Computed values

Task: estimate the r²SCAN+rVV10 result for a surface Cu atom (bonded to 9 Cu, and to Ti of the adsorbate; 0.2 Å below the adsorbate-free surface's top heavy atom) beside intact adsorbed TiBr4 on bare Cu(111) (coverage 1.14 per nm²).
Answer: shortest bond length Cu-Cu 2.37 Å, longest bond length Cu-Cu 2.55 Å and bond length Cu-Ti (to the adsorbate) 2.32 Å